Computed values

Q: What does r2SCAN+rVV10 give for monoclinic Cd₂BeBr₆ [C2/c]?
A: The energy above hull is 65 meV/atom, the cohesive energy is 2.73 eV/atom and the density is 4.46 g/cm³.

Task: estimate the r2SCAN result for trigonal NaOsTeO₆ [P312].
Answer: formation energy -1.3 eV per atom

Q: What does r2SCAN+U give for NaYCoWO6 [P21]?
A: The net magnetic moment is 0.0 μB per atom.

Q: What does r2SCAN give for trigonal Zr₂NiZn₆ [P3̄m1]?
A: The states at the Fermi level per eV per atom of its element (Zr 4d) is 1.14, the states at the Fermi level per eV per atom of its element (Ni 3d) is 0.81 and the states at the Fermi level per eV per atom of its element (Zn 3d) is 0.013.

Task: estimate the r2SCAN result for hexagonal LuPdZn [P6̄2m].
Answer: interband ε2 (0.5 eV) 135, interband ε2 (0.75 eV) 80, interband ε2 (1 eV) 36, interband ε2 (1.25 eV) 28, interband ε2 (1.5 eV) 19 and interband ε2 (2 eV) 11

Q: What does r2SCAN give for orthorhombic magnesium orthosilicate (Mg₂SiO₄) [Fddd]?
A: The mean electron effective mass is 0.40 electron masses.

Task: estimate the r2SCAN result for hexagonal TaWIr₆ [P6̄m2].
Answer: formation energy -0.6 eV per atom

Q: What does r2SCAN give for orthorhombic Bi₂NbO₅F [Pca2₁]?
A: The electron mass (along c) is 0.44 m_e and the electron mass (along a) is 0.47 m_e.

Task: estimate the r2SCAN shifted to the HSE06 gap result for Bi2Cu(SeO3)4 [P21/c].
Answer: onset of direct absorption at 1 per μm 4.14 eV, calculated onset above band gap 0.32 eV, onset of direct absorption at 10 per μm 5.89 eV, direct absorption at 589 nm 0.00 per μm and efficiency of an ideal solar cell 0.5 μm thick by direct absorption 0.0 %

Q: What does r2SCAN+rVV10 give for monoclinic Rb₂TlGaBr₄ [P2/m]?
A: The volume is 37 Å³ per atom.

Q: What does r2SCAN+rVV10 give for Cs3In2Cl7 [I4/mmm]?
A: The nearest neighbours (In–Cl) is 2.67 Å and the nearest neighbours (Cs–Cl) is 3.41 Å.

Task: estimate the r2SCAN+U result for orthorhombic Co₃P₆O₂₀ [C222₁].
Answer: mean Bader charge (Co) 1.93 e, mean Bader charge (P) 3.89 e and mean Bader charge (O) -1.46 e

Task: estimate the r2SCAN result for CsIrWO6 [Imma].
Answer: electrons per atom (filled shells, O 2p) 4.9 and band centre from the Fermi level (filled shells, O 2p) -4.09 eV

Q: What does r2SCAN give for monoclinic Sc₆Ge₂P₃Se [C2/m]?
A: The resistivity times mean free path along worst axis is 56.0 ×10⁻¹⁶ Ω m².

Q: What does r2SCAN shifted to the HSE06 gap + SOC give for Mg2BiBr [Cmcm]?
A: The refractive index at 589 nm (along a) is 3.68, the refractive index at 589 nm (along b) is 2.61 and the refractive index at 589 nm (along c) is 3.10.

Q: What does HSE06 give for trigonal RbNaAg₂Se₂ [P3̄m1]?
A: The calculated band gap is 1.0 eV.

Task: estimate the r2SCAN result for the 119Sn Mössbauer spectrum of Co3Sn2S2 [R-3m].
Answer: mean isomer shift against CaSnO3 or SnO2 2.05 mm/s

Task: estimate the r2SCAN+rVV10 result for trigonal HgCd₄Se₅ [P3m1].
Answer: distance to the next valence band 0.00 eV

Q: What does r2SCAN give for orthorhombic Mg₆Sn₂Si [Immm]?
A: The elastic constant (C44) is 43.0 GPa, the elastic constant (C55) is 36.1 GPa and the elastic constant (C66) is 41.3 GPa.

Task: estimate the r2SCAN result for Sc11Ru4 [Fm-3m].
Answer: permittivity at 633 nm (ε1) 10 and permittivity at 633 nm (ε2) 20

Task: estimate the r2SCAN result for the 119Sn Mössbauer spectrum of orthorhombic La₄PdSn₃ [Pmm2].
Answer: mean isomer shift against CaSnO3 or SnO2 1.94 mm/s

Q: What does r2SCAN give for hexagonal CaMg₂Ga₆ [P6/mmm]?
A: The states at the Fermi level per eV per atom of its element (Ca 3d) is 0.41, the states at the Fermi level per eV per atom of its element (Ga 4s) is 0.060 and the states at the Fermi level per eV per atom of its element (Ga 4p) is 0.33.

Task: estimate the r2SCAN result for hexagonal CaYPt₄In₂ [P6̄m2].
Answer: states at the Fermi level 0.37 per eV per atom

Q: What does r2SCAN give for Hf2FeCo2 [Immm]?
A: The states at the Fermi level is 0.78 per eV per atom.

Task: estimate the r2SCAN result for orthorhombic Mg₂Hf₄Zr [Cmmm].
Answer: colour CIELAB (L*) 81, colour CIELAB (a*) 3, colour CIELAB (b*) 1 and colour CIELAB (C*) 3

Q: What does r2SCAN give for orthorhombic ZrCu₅Al₇ [Imm2]?
A: The volume is 14 Å³ per atom.

Q: What does r2SCAN give for tetragonal Ta₂Be [I4/mcm]?
A: The states at Fermi level with spin-orbit coupling is 0.59 per eV per atom and the cohesive energy with spin-orbit coupling is 6.47 eV/atom.

Q: What does r2SCAN+rVV10 give for monoclinic BaAgVS₄ [P2₁/m]?
A: The mean Bader basin volume (Ag) is 19.5 Å³, the mean Bader basin volume (Ba) is 26.8 Å³, the mean Bader basin volume (V) is 9.2 Å³ and the mean Bader basin volume (S) is 27.5 Å³.

Task: estimate the r2SCAN result for orthorhombic BaLaPd₂In₄ [Amm2].
Answer: shear modulus 19.5 GPa, Young's modulus 52.3 GPa, Poisson ratio 0.34, density 7.79 g/cm³, hydrostatic bulk modulus 48.4 GPa and universal anisotropy index 2.0

Task: estimate the r2SCAN+rVV10 result for monoclinic Sr₂GeBr₆ [P2₁/c].
Answer: mean electron effective mass 1.30 electron masses

Task: estimate the r2SCAN+U result for monoclinic K₅PuO₆ [C2/m].
Answer: calculated least direct gap 2.53 eV and calculated band gap with spin-orbit coupling 2.00 eV

Task: estimate the r2SCAN result for Ba2Mn2OSe2F2 [I4/mmm].
Answer: Neel temperature 93 K, mean field temperature 338 K, Curie Weiss temperature -631 K, magnon bandwidth 34 meV and fastest magnon speed 9.4 km/s